{"compound": "HfZr₃O₈", "space_group": "P4̄2m, No. 111", "system": "neutral Hf-on-Zr antisite (Hf_Zr) (site 2 of 2), 24-atom simulation cell", "method": "DFT (PBEsol)", "mean outward shift of the defect site's first shell of neighbours [Å]": -0.007, "largest shift of a host atom [Å]": 0.010}
{"compound": "Ti₃HfCN₃", "space_group": "P4/mmm, No. 123", "system": "neutral Ti-site vacancy (V_Ti) (next to 6 N), 32-atom simulation cell", "method": "DFT (PBE)", "mean outward shift of the defect site's first shell of neighbours [Å]": 0.105, "largest shift of a host atom [Å]": 0.111}
{"compound": "IrMoO₅", "space_group": "Amm2, No. 38", "system": "neutral Ir-site vacancy (V_Ir), +1.2% biaxial epitaxial strain on (001) (ordered-phase indexing), 28-atom simulation cell", "method": "DFT (PBEsol)", "mean outward shift of the defect site's first shell of neighbours [Å]": 0.114, "largest shift of a host atom [Å]": 0.205}
{"compound": "HfTi3Si4", "space_group": "Pm", "system": "neutral Si vacancy (site 1 of 4), 32-atom cell", "method": "DFT (PBEsol)", "mean outward shift of the defect site's first shell of neighbours [Å]": -0.025, "largest shift of a host atom [Å]": 0.098}
{"compound": "InGa₃Se₃S", "space_group": "P3m1, No. 156", "system": "neutral Se-site vacancy (V_Se) (site 3 of 3), 32-atom simulation cell", "method": "PBE+D3(BJ)", "mean outward shift of the defect site's first shell of neighbours [Å]": -0.195, "largest shift of a host atom [Å]": 0.198}
{"compound": "Hf2CoCu", "space_group": "P4/mmm", "system": "neutral Hf vacancy, 32-atom cell", "method": "DFT (PBEsol)", "mean outward shift of the defect site's first shell of neighbours [Å]": 0.142, "largest shift of a host atom [Å]": 0.263}
{"compound": "Pd2Te2SeS", "space_group": "P3m1", "system": "neutral Pd vacancy (next to 6 Te), 36-atom cell", "method": "PBE+D3(BJ)", "mean outward shift of the defect site's first shell of neighbours [Å]": -0.125, "largest shift of a host atom [Å]": 0.352}
{"compound": "Ge₃Si", "space_group": "P3m1, No. 156", "system": "neutral Ge-site vacancy (V_Ge) (site 5 of 6), 32-atom simulation cell", "method": "DFT (PBE)", "mean outward shift of the defect site's first shell of neighbours [Å]": -0.211, "largest shift of a host atom [Å]": 0.327}